First-principles data

Calculations on crystalline InGaZnO4 (R3m) at a substitutional W doping level of 1.4×10²¹/cm³ (Ga-site fraction 11.1%) (crystal with separate Ga and Zn layers, neutral dopants in a periodic supercell, undoped r2SCAN lattice parameters, Cs site symmetry, without SOC) with TASK on r2SCAN geometries (remark: not checked against measurements; another form is close in energy, and other methods may prefer it) yield a mean energy of the lowest majority-spin W d level in the conduction band (above the valence band edge) of 3.98 eV, a bottom of the lowest majority-spin W d level in the conduction band (above the valence band edge) of 3.93 eV, a top of the lowest majority-spin W d level in the conduction band (above the valence band edge) of 3.99 eV, an occupancy of the lowest majority-spin W d level in the conduction band of 0.0 % and a share on W of the lowest majority-spin W d level in the conduction band of 60 %.